First-principles data

compound  space group  case  functional  electron work function [eV]
AuHgS  C2/m, no. 12  (001) facet, 12.9-Å-thick slab  DFT (r2SCAN)  4.87
marcasite-type NiSe2  Pnnm  (001) surface, 5.4 Å film  DFT (LDA)  4.91
Co2TlSe2  I4/mmm, no. 139  (101) facet, 10.9-Å-thick slab  BEEF-vdW  4.70
Fe2Pd5  C2/c, no. 15  (001) facet, 7.0-Å-thick slab  HISS  4.61
Ru3Ir  Pmmn  (100) surface, 8.5 Å film  DFT (r2SCAN)  5.17
TiPd2Sn  -  (110) film, about 9 Å thick, with Pt for the outermost Pd  DFT (r2SCAN)  4.43
CoNi4Cu5  C2/m  (110) surface, 10.1 Å film  DFT (PBEsol)  4.80
FeRhNi2  I4/mmm, no. 139  (100) facet, 3.6-Å-thick slab  hybrid DFT (HSE06)  4.54
Ti2Nb3Ru5  C2/m, no. 12  (100) facet, 19.4-Å-thick slab  DFT (r2SCAN)  3.96
Au8Ag3Al2  Cmmm, no. 65  (010) facet, 22.4-Å-thick slab  TM  4.32
SrNiAl2  R3m, no. 160  (11-20) facet, 10.5-Å-thick slab  r2SCAN+rVV10  3.50
ZrTiAs2  P-3m1  (11-20) surface, 3.7 Å film  SG4  4.66